crystal & space group & system & method & remark & result \\
\hline
cubic trinickel silicide (Ni$_3$Si) & #221 & Mg dissolved, rich limits set by the pure elements or spontaneous vacancies, ignoring other compounds & optB86b-vdW on r2SCAN geometries & the same calculation in r2SCAN missed its lab check; this route is in doubt & activation energy for Ni-vacancy-mediated diffusion at equilibrium under Ni-rich conditions, referenced to the most stable site 3.44 eV; activation energy for Ni-vacancy-mediated diffusion at equilibrium under Si-rich conditions, referenced to the most stable site 1.82 eV \\
rutile titania & - & $\mathrm{Ta_{Ti}}$ defect, charge 0, spin 1/2, about C2v symmetry, nucleus: Ti with 6 O at 1.93 to 2.00 Å, 3.56 Å from the atom with the most spin, mean of 2 alike & PBEsol on HSE06 geometries & hardly checked against measurements for such a metal; the defect's images may have set the spin's place; the orbital term is left out, and may be large & axial component of the ⁴⁷Ti hyperfine tensor, (A∥ − a$_{iso}$)/2 -0.36 MHz \\
gas-phase dissociative electron attachment e⁻ + SnMe3(O2CH) → SnMe2(O2CH) + CH3⁻ & - & - & CCSD(T)//ωB97X-D3(BJ) & not checked against measurements & thermochemical threshold at 0 K 2.97 eV \\
hexagonal ruthenium metal (Ru) & #194 & randomly distributed substitutional Ta on Ru sites, 6.2 per 100 lattice sites & PBEsol & - & density 13.1 g/cm3; volumetric strain with respect to the ideal crystal with an equal number of sites (error bar of at least 0.5 percentage points) 1.8 % \\
amorphous indium gallium zinc oxide with an atomic ratio of In:Ga:Zn = 5:1:3 & - & Ga atom (bonded to 4 O; 3.65 Å from the defect) at an O vacancy holding one H (charge -1; as H on metal; the missing O was bonded to 2 In and 2 Zn; nearest metals Zn at 1.7 Å, Zn at 2.0 Å, In at 2.3 Å, In at 2.4 Å and Ga at 3.5 Å) & HSE06 on r2SCAN geometries & such values missed their lab check; a learned potential made the glass; it may ionize in a larger cell; metals trap two of the electrons, and in HSE06 such forms are almost never as stable as charge +1 & ⁷¹Ga quadrupole coupling constant (C_Q) -7.1 MHz \\
zinc-blende GeSi & - & ($\mathrm{Sb_{Si}}$–$\mathrm{V_{Si}}$) defect complex, an ordered alloy, net spin 1 μB at charge 0 and 2 μB at charge -1 & HSE06 & the same atoms are lower as another defect; the spin is unsure; such values missed their lab check & Franck–Condon shift d$_{FC}$ in charge state 0, from the geometry of charge state -1 0.11 eV; Huang–Rhys S of the final charge state 0 after a vertical transition at the geometry of charge state -1 8.7; effective vibrational energy ħΩ of the charge 0 state along the 0/-1 configuration coordinate 12 meV; Franck–Condon shift d$_{FC}$ in charge state -1, from the geometry of charge state 0 0.12 eV; Huang–Rhys S of the final charge state -1 after a vertical transition at the geometry of charge state 0 9.4; effective vibrational energy ħΩ of the charge -1 state along the 0/-1 configuration coordinate 12 meV \\
amorphous ternary oxide containing gallium and zinc in a mole ratio of 1 to 5 & - & Zn atom (with a share of the trapped electrons; neighbours O at 1.97, 2.00 and 2.00 Å; nearest metal Zn at 2.35 Å; 4.81 Å from the defect) at interstitial H (charge -1; as a hydroxyl; nearest metals Zn at 2.4 Å, Zn at 2.5 Å, Zn at 2.6 Å, Zn at 2.6 Å and Zn at 2.8 Å) & LAK on r2SCAN geometries & such values missed their lab check; a learned potential made the glass; it may ionize in a larger cell; metals trap two of the electrons, and in HSE06 such forms are almost never as stable as charge +1; includes a lasting rearrangement of the glass & C_Q(⁶⁷Zn) 5.7 MHz; EFG asymmetry parameter η 0.52 \\
rutile stannic oxide & #136 & $\mathrm{S_{O}}$ defect, net spin 0 μB at charge +2 and 1 μB at charge +1, in a metastable form at charge +2 & HSE06 & one charge is never the lowest (negative U); a lower electronic state was found; such values missed their lab check & Franck–Condon shift d$_{FC}$ in charge state +2, from the geometry of charge state +1 2.12 eV \\
CHOH adsorbed on Mo(321) already carrying 6.3 Br adatoms per square nanometre & - & 1.11 nm² cell & RPBE//rev-vdW-DF2 & the same calculation in rev-vdW-DF2 missed its lab check on clean surfaces & E$_f$ [CH$_4$(g)/H$_2$O(g)/H$_2$(g) reference] 2.30 eV; change in adsorption energy relative to the clean surface (positive = weaker binding) 0.56 eV \\
diamond cubic Si & Fd-3m & Pt on Si's site next to interstitial F, net spin 1 μB at charge 0 and 0 μB at charge -1, in a metastable form at charge -1 & HISS & such values missed their lab check & vertical emission energy for radiative capture of an electron by the defect in charge state 0 0.10 eV; optical ionization energy (vertical) for electron detrapping from charge -1 0.40 eV; E$_{em}$ for hole capture at q = -1 (vertical, if radiative) 1.02 eV; E$_{opt}$ (vertical), hole photoionization to the valence band from charge 0 1.32 eV \\
amorphous ternary oxide containing indium and zinc in a mole ratio of 5 to 1 & - & Zn atom (bonded to 4 O; 3.91 Å from the defect) at an O vacancy holding two H (charge +2; as one H on metal and a hydroxyl; the missing O was bonded to 3 In; nearest metals In at 2.0 Å, In at 2.3 Å, In at 2.7 Å, Zn at 2.8 Å and In at 3.5 Å) & HSE06 on r2SCAN geometries & such values missed their lab check; a learned potential made the glass & C_Q(⁶⁷Zn) 19.6 MHz \\
Si dangling bond bonded to two O atoms and one Si atom near the interface between SiO$_2$ and Si(111) & - & 1.4 Å into the amorphous SiO2 from interface 1, total charge -1, reaction: Si-H + H in a bond of the channel → bare Si + H2 & r2SCAN & one path at one site in one model; the bonds that change differ from those named; a lower spin state wasn't relaxed; only H's modes are counted; the same calculation in HSE06 missed its lab check & zero-point energy correction to the forward activation energy, with hydrogen -0.114 eV; zero-point energy correction to the forward activation energy, with deuterium -0.081 eV; zero-point vibrational energy correction to the reverse activation barrier, ordinary hydrogen (¹H) -0.028 eV; zero-point contribution to the barrier of the back reaction with deuterium -0.020 eV; reaction-energy shift from zero-point motion for ¹H -0.087 eV; ΔZPE of reaction for D -0.061 eV \\
bare, unpassivated (110) GaAs & - & O atom (bonded to H and O) of intact adsorbed H2O2, coverage 0.74 per nm² & PBEsol ΔSCF on r2SCAN+rVV10 geometries & not checked against measurements; at best metastable, as a reacted form is lower; less sure, as electrons probably drifted into a level that the hole pulls down & chemical shift ΔE$_b$ of the O 1s photoelectron line, referred to O attached to H and a second O in gas-phase H$_2$O$_2$ -3.44 eV \\
glassy WO$_3$ & - & reaction W-O + HBr → W-Br + H-O of one molecule with one W-O bond, at one 1.7 Å bond picked for a low transition state, with the attacked W bonded to 5 O, and the leaving O to 1 W & rev-vdW-DF2 on r2SCAN+rVV10 geometries & the same calculation in r2SCAN+rVV10 missed its lab check on reaction energies; a learned potential made the glass; other bonds change too; its cells are open ones, with large voids; the search is unsure in glasses with a metal; the attacked bond doesn't fully break & product-state energy with the free molecule plus empty glass as the zero of energy (negative = more stable) -1.05 eV \\
glassy SrTiO$_3$ & - & reaction Sr-O + HF → Sr-F + H-O of one molecule with one Sr-O bond, at one 2.54 Å bond picked for a low product, with the attacked Sr bonded to 7 O, and the leaving O to 1 Ti and 3 Sr at angles of 100°, 104° and 146° to the bond & r2SCAN+rVV10 & a learned potential made the glass; the molecule falls apart with no barrier; the attacked bond doesn't fully break & computed E$_g$ (supercell, Γ, product state) 3.65 eV \\
α-quartz SiO2 & P3221 & Ga on Si's site next to N on O's site, in its lowest form at each charge & r2SCAN & not checked against measurements & Ω$_{rel}$ for q = -1 with E$_F$ at the valence-band maximum 12.1 Å³; relaxation volume (charge state -1, electron reservoir at the CBM) -2.8 Å³ \\
tetragonal (P42/nmc) Hf0.5Zr0.5O2 with Y on 6.25% of the cation sites and P on 6.25% of the cation sites & - & stress-free, one quasi-random Hf14Zr14Y2P2O64 cell & r2SCAN & the same calculation in r2SCAN+rVV10 missed its lab check; the tetragonal cell is distorted, and is tetragonal only on average; linear only in small fields & ε$_r$^S (static, mean) 35.8; lowest principal low-frequency permittivity at constant strain, electronic plus ionic 23.4; ε$_2$^S (static, ε$_1$^S ≤ ε$_2$^S ≤ ε$_3$^S, principal values) 38.2; largest eigenvalue of the static dielectric tensor at fixed strain 45.8 \\
amorphous ternary oxide containing gallium and zinc in a mole ratio of 5 to 1 & - & Ga atom (bonded to 5 O; 3.62 Å from the defect) at an O vacancy holding one H (charge +1; as H on metal; the missing O was bonded to 3 Ga; nearest metals Ga at 1.6 Å, Ga at 1.9 Å, Ga at 3.0 Å, Ga at 3.2 Å and Ga at 3.6 Å) & HSE06 on r2SCAN geometries & such values missed their lab check; a learned potential made the glass; includes a lasting rearrangement of the glass & ⁷¹Ga quadrupole coupling constant (C_Q) -14.1 MHz \\
non-crystalline In$_2$O$_3$ & - & O atom (bonded to 3 In; 3.97 Å from the defect) at interstitial H (charge -1; as a hydroxyl; nearest metals In at 2.6 Å, In at 2.7 Å, In at 2.8 Å, In at 2.8 Å and In at 2.9 Å) & r2SCAN & not checked against measurements; a learned potential made the glass; metals trap two of the electrons, and in HSE06 such forms are almost never as stable as charge +1; includes a lasting rearrangement of the glass; without the cell's charged background, about 0.2 eV higher per unit of positive charge; with the core hole its sign may differ & initial-state O 1s core-level shift (CLS) from the mean O binding energy in the defect-free film -0.54 eV; O 1s binding energy shift without final-state effects, relative to the same atom in the absence of the defect -0.14 eV \\
4H-SiC & P63mc & S on C's site next to vanadium (V, which isn't a vacancy) on Si's site, 4H polytype, charge +1, spin 1, on the quasi-cubic site of C and the quasi-cubic site of Si, about C3v symmetry & DD-PBE0 on HSE06 geometries & - & sum of C atomic spin populations 0.09 electrons; sum of S atomic spin populations 0.04 electrons; sum of Si atomic spin populations 0.15 electrons; sum of V atomic spin populations 1.72 electrons \\
amorphous HfO$_2$ with a surface fluorine density of 6.7 nm⁻² & - & C atom (bonded to 3 H and Si; one of 2 alike) of intact adsorbed SiMe2(NMe2)2, coverage 0.84 per nm² & HSE06 ΔSCF on r2SCAN+rVV10 geometries & not checked against measurements; one small patch, and a learned potential made the glass; the surface is metastable, as it has a lower form & C 1s binding energy shift relative to C bonded to 3 H and one Si in gas-phase SiMe2(NMe2)2 0.98 eV \\
pre-reactive complex for the protonolysis reaction Ir(OH)$_3$F$_3$ + H$_2$O → Ir(OH)$_4$F$_2$ + HF in the gas phase & - & quartet & ωB97X-D3(BJ) & - & length of the Ir–F bond that is cleaved in the reaction 1.91 Å; Mayer bond order for the iridium–fluorine bond that undergoes cleavage in the reaction 0.70; length of the H–O bond that is cleaved in the reaction 0.97 Å; Mayer bond order for the hydrogen–oxygen bond that undergoes cleavage in the reaction 0.97; Ir–O distance (bond formed in the reaction) 3.66 Å; Mayer bond index of the Ir-O bond that the reaction creates 0.03 \\
amorphous SiO2 on monolayer MoS2 & - & S vacancy with added 2 F (charge +2; 1.2 Å into the monolayer MoS2 from the interface; nearest its centre are F at 1.3 Å, Mo at 2.2 Å and S at 2.2 Å) in a stack & PBEsol on HSE06+D3(BJ) geometries & atoms' shifts narrowly missed their lab check; one small model of the interface & initial-state Mo 3d XPS shift produced by the defect at a single atomic site 4.3 Å from its center 0.94 eV; initial-state S 2p XPS shift produced by the defect at a single atomic site 4.6 Å from its center 0.90 eV; initial-state S 2p XPS shift produced by the defect at a single atomic site 4.7 Å from its center 0.84 eV; initial-state Mo 3d XPS shift produced by the defect at a single atomic site 5.0 Å from its center 0.78 eV; initial-state S 2p XPS shift produced by the defect at a single atomic site 5.4 Å from its center 0.78 eV \\
single CuInP$_2$S$_6$-type layer of CuInP$_2$Se$_6$ & - & at +1% biaxial strain, uniform polarization reversal at fixed lattice, starting with the dipole pointing up, s is the path length over all atoms & r2SCAN+rVV10 & not checked against measurements & electrostatic potential offset of the upper vacuum from the lower vacuum at path coordinate s = 0.24 Å 0.35 V; electrostatic potential offset of the upper vacuum from the lower vacuum at path coordinate s = 0.48 Å 0.31 V; electrostatic potential offset of the upper vacuum from the lower vacuum at path coordinate s = 0.73 Å 0.24 V; electrostatic potential offset of the upper vacuum from the lower vacuum at path coordinate s = 1.01 Å 0.15 V; electrostatic potential offset of the upper vacuum from the lower vacuum at path coordinate s = 1.25 Å 0.07 V; electrostatic potential offset of the upper vacuum from the lower vacuum at path coordinate s = 1.51 Å 0.00 V \\
NiCl$_2$(10$\bar{1}$4) & - & ligand transfer Cl* + Zn(CH3)2 → CH3* + ZnCl(CH3), which hands CH3 to a top Ni atom (originally bonded to 5 Cl), 1.44 nm² cell & HSE06-D3(BJ)//r2SCAN+rVV10 & not checked against measurements & binding energy of the reactant on the surface before reaction (negative if bound) -0.63 eV \\
Cl loss from adsorbed SiHCl$_3$ to give SiHCl$_2$* and Cl* on Co/Si-terminated CoSi(100) with 20.5 atoms/nm² of predeposited Co & - & 1.17 nm² cell & RPBE//rev-vdW-DF2 & not checked against measurements; it may split as it lands; an adsorbed state may be short-lived & energy of reaction with all species adsorbed separately -1.97 eV \\
reaction Ir(MeCp)(chd)* → Ir(chd)* + (MeCp)* on Ir(100) & - & chd: 1,3-cyclohexadiene & harmonic transition-state theory on r2SCAN+rVV10//rev-vdW-DF2 & the same calculation in rev-vdW-DF2 missed its lab check on barriers & base-10 logarithm of the per-site reverse rate constant in s⁻¹ at 300 °C and unit coverages -4.4; base-10 logarithm of the reactive sticking coefficient at 300 °C 0.0 \\
hexagonal lanthana & - & $\mathrm{C_{O}}$ defect, net spin 0 μB at charge +6 and 1 μB at charge +5, in a metastable form at charge +5 & DD-r2SCAN & it has rearranged away from the named sites; one charge is never the lowest (negative U); an unsure charge correction; one vibration describes it poorly; such values missed their lab check & Huang–Rhys S of the final charge state +6 after a vertical transition at the geometry of charge state +5 53; effective vibrational energy ħΩ of the charge +6 state along the +6/+5 configuration coordinate 17 meV; Huang–Rhys S of the final charge state +5 after a vertical transition at the geometry of charge state +6 54; effective vibrational energy ħΩ of the charge +5 state along the +6/+5 configuration coordinate 19 meV; emission FWHM at 0 K for electron capture in charge state +6 0.39 eV \\
bilayer of GaSe-type Ga2SSe (S-Ga-Ga-Se from the bottom) in AbbA BaaB stacking & - & sites lettered from the bottom, anions in capitals & LDA & not checked against measurements & computed energy band gap 1.7 eV \\
loss of one H atom from adsorbed Hf(NH)Cl$_2$ to the Hf/N-terminated HfN(100) surface, leaving HfNCl$_2$* and H* & - & - & rev-vdW-DF2 & this method puts whole depositions too far uphill & energy of reaction with all species adsorbed separately 0.00 eV \\
[As(C$_4$H$_2$O$_6$)(OH)$_3$]²⁻ dissolved in water & - & octahedral, singlet, ligand bound by 2 alcohol O and 1 carboxyl O; ligand, in any protonation state: L-tartrate & ωB97M-V/SMD//B3LYP-D4 with no outer waters & - & As charge in Knizia's intrinsic atomic orbital scheme 2.06 e; q(L-tart), IAO -2.64 e; mean q$_{IAO}$ per OH ligand -0.47 e; intrinsic atomic orbital (IAO) charge of the most positive hydrogen 0.409 e \\
amorphous ternary oxide containing indium and gallium in a mole ratio of 1 to 2 & - & Ga atom (with a share of the trapped electrons; neighbours O at 1.89, 1.93 and 1.95 Å; nearest metal In at 2.71 Å; 1.59 Å from the defect) at an O vacancy (charge 0; the missing O was bonded to 1 In and 2 Ga; nearest metals Ga at 1.6 Å, In at 1.7 Å, Ga at 1.9 Å, Ga at 3.0 Å and Ga at 3.4 Å) & LAK ΔSCF on r2SCAN geometries & not checked against measurements; a learned potential made the glass & Ga 2p XPS binding energy shift vs. the mean over Ga atoms in the defect-free film -0.43 eV \\